{"compound": "gas-phase reaction of Ir(acac)(CO)2 with SiH2I2 to give IrI(CO)2 and SiH2IOC(CH3)(CHC(CH3)(O)) by ligand exchange", "system": "acac: acetylacetonate", "method": "ωB97X-D3(BJ)", "Ir-O distance (reacting bond in the first reactant) [Å]": 2.04, "Ir-O Mayer bond order (reacting bond in the first reactant)": 0.94, "Hirshfeld charge on the Ir in the first reactant [e]": 0.09, "Si-I distance (reacting bond in the second reactant) [Å]": 2.41, "Si-I Mayer bond order (reacting bond in the second reactant)": 1.18, "Hirshfeld charge on the Si in the second reactant [e]": 0.24}
{"compound": "gaseous IrOF⁺", "system": "doublet, cation of: fluorooxoiridium", "method": "ωB97X-D3(BJ)", "Ir-O distance [Å]": 1.612, "Ir-F distance [Å]": 1.775, "F-Ir-O angle [degrees]": 171}
{"compound": "gaseous Ir(OH)2", "system": "name: dihydroxoiridium", "method": "ωB97X-D3(BJ)", "remark": "a ground state's spin is unsure", "Ir-O distance (center to ligand) [Å]": 1.827, "O-Ir-O angle [degrees]": 179}
{"compound": "gaseous Ir(O)H2⁻", "system": "singlet, anion of: dihydridooxoiridium", "method": "ωB97X-D3(BJ)", "Ir-O distance [Å]": 1.732, "Ir-H distance (center to ligand) [Å]": 1.591, "H-Ir-H angle [degrees]": 85, "H-Ir-O angle [degrees]": 123}
{"compound": "transition state of the gas-phase ligand exchange Ir(acac)(cod) + SiH2Cl2 → Ir(cod)Cl + SiH2ClOC(CH3)(CHC(CH3)(O))", "system": "singlet path; acac: acetylacetonate, cod: 1,5-cyclooctadiene", "method": "ωB97X-D3(BJ)", "Ir-O distance (breaking bond) [Å]": 2.12, "Ir-O Mayer bond order (breaking bond)": 0.36, "Si-Cl distance (breaking bond) [Å]": 2.30, "Si-Cl Mayer bond order (breaking bond)": 0.73, "Ir-Cl distance (forming bond) [Å]": 2.47, "Ir-Cl Mayer bond order (forming bond)": 0.42}
{"compound": "gas-phase ligand exchange Ir(acac)(CO)2 + AlI3 → IrI(CO)2 + Al(acac)I2", "system": "acac: acetylacetonate", "method": "ωB97X-D3(BJ)", "Ir-O distance (reacting bond in the first reactant) [Å]": 2.04, "Ir-O Mayer bond order (reacting bond in the first reactant)": 0.94, "Hirshfeld charge on the Ir in the first reactant [e]": 0.09, "Al-I distance (reacting bond in the second reactant) [Å]": 2.43, "Al-I Mayer bond order (reacting bond in the second reactant)": 1.29, "Hirshfeld charge on the Al in the second reactant [e]": 0.35}
{"compound": "gaseous IrOF4⁺", "system": "singlet, cation of: tetrafluorooxoiridium", "method": "ωB97X-D3(BJ)", "Ir-O distance [Å]": 1.608, "Ir-F distance (center to ligand) [Å]": 1.814, "smallest F-Ir-F angle [degrees]": 83, "largest F-Ir-F angle [degrees]": 139, "F-Ir-O angle [degrees]": 110}
{"compound": "the reactant complex of the gas-phase ligand exchange Ir(acac)(cod) + BH3 → IrH(cod) + BH2OC(CH3)(CHC(CH3)(O))", "system": "singlet; acac: acetylacetonate, cod: 1,5-cyclooctadiene", "method": "ωB97X-D3(BJ)", "Ir-O distance (bond that the reaction breaks) [Å]": 2.12, "Ir-O Mayer bond order (bond that the reaction breaks)": 0.65, "B-H distance (bond that the reaction breaks) [Å]": 1.26, "B-H Mayer bond order (bond that the reaction breaks)": 0.76, "Ir-H distance (bond that the reaction forms) [Å]": 1.94, "Ir-H Mayer bond order (bond that the reaction forms)": 0.18}
{"compound": "intermediate of the gas-phase ligand exchange Ir(acac)(cod) + BH3 → IrH(cod) + BH2OC(CH3)(CHC(CH3)(O))", "system": "singlet, with both the old and the new bonds; acac: acetylacetonate, cod: 1,5-cyclooctadiene", "method": "ωB97X-D3(BJ)", "Ir-O distance (bond that the reaction breaks) [Å]": 2.09, "Ir-O Mayer bond order (bond that the reaction breaks)": 0.32, "B-H distance (bond that the reaction breaks) [Å]": 1.30, "B-H Mayer bond order (bond that the reaction breaks)": 0.71, "Ir-H distance (bond that the reaction forms) [Å]": 1.86, "Ir-H Mayer bond order (bond that the reaction forms)": 0.27}
{"compound": "gaseous IrO2Cl⁻", "system": "doublet, anion of: chlorodioxoiridium", "method": "ωB97X-D3(BJ)", "Ir-O distance (center to ligand) [Å]": 1.725, "Ir-Cl distance [Å]": 2.271, "Cl-Ir-O angle [degrees]": 117, "O-Ir-O angle [degrees]": 126}
{"compound": "the product complex of the gas-phase ligand exchange Ir(acac)(cod) + AlH3 → IrH(cod) + AlH2(acac)", "system": "singlet; acac: acetylacetonate, cod: 1,5-cyclooctadiene", "method": "ωB97X-D3(BJ)", "Ir-O distance (bond that the reaction breaks) [Å]": 3.43, "Ir-O Mayer bond order (bond that the reaction breaks)": 0.00, "Al-H distance (bond that the reaction breaks) [Å]": 2.03, "Al-H Mayer bond order (bond that the reaction breaks)": 0.25, "Ir-H distance (bond that the reaction forms) [Å]": 1.66, "Ir-H Mayer bond order (bond that the reaction forms)": 0.68}
{"compound": "gas-phase conversion of Ir(CH2CHCH2)(CO)3 to Ir(HCOO)(CO)3 via protonolysis by HCOOH with release of CH3CHCH2", "method": "ωB97X-D3(BJ)", "Ir-O distance (new bond in the first product) [Å]": 2.04, "Ir-O Mayer bond order (new bond in the first product)": 0.55, "Hirshfeld charge on the Ir in the first product [e]": 0.06, "H-C distance (new bond in the second product) [Å]": 1.10, "H-C Mayer bond order (new bond in the second product)": 0.96}
{"compound": "gaseous Ir(hfac)(CO)2⁺", "system": "doublet, cation of: dicarbonyl(hexafluoroacetylacetonato)iridium", "method": "ωB97X-D3(BJ)", "Ir-O distance (center to ligand) [Å]": 2.008, "Ir-C distance (center to ligand) [Å]": 1.936, "C-Ir-C angle [degrees]": 93, "smallest C-Ir-O angle [degrees]": 89, "largest C-Ir-O angle [degrees]": 178, "O-Ir-O angle [degrees]": 90}
{"compound": "the gas-phase oxygen transfer Ir(acac)(CO)2 + N2O → IrO(acac)(CO)2 + N2", "system": "acac: acetylacetonate", "method": "ωB97X-D3(BJ)", "Ir-O distance (new bond in the first product) [Å]": 1.77, "Ir-O Mayer bond order (new bond in the first product)": 1.66, "Hirshfeld charge on the Ir in the first product [e]": 0.32}
{"compound": "transition state of the gas-phase silylation Ir(acac)(CO)2 + SiH2Cl2 → Ir(SiHCl2)(CO)2 + Hacac", "system": "singlet path, step 2 of 2; Hacac: acetylacetone (enol), acac: acetylacetonate", "method": "ωB97X-D3(BJ)", "Ir-O distance (bond that the reaction breaks) [Å]": 2.02, "Ir-O Mayer bond order (bond that the reaction breaks)": 0.52, "H-Si distance (bond that the reaction breaks) [Å]": 2.75, "H-Si Mayer bond order (bond that the reaction breaks)": 0.05, "Ir-Si distance (bond that the reaction forms) [Å]": 2.36, "Ir-Si Mayer bond order (bond that the reaction forms)": 0.88}
{"compound": "gaseous Ir(thd)(C2H4)2", "system": "thd: 2,2,6,6-tetramethyl-3,5-heptanedionato", "method": "PBE0-D3(BJ)", "Ir-O distance (centre to ligand) [Å]": 2.026, "Ir-C distance (centre to ligand) [Å]": 2.089, "intrinsic atomic orbital charge on the central Ir [e]": 0.78, "Bader charge on the central Ir [e]": 0.82}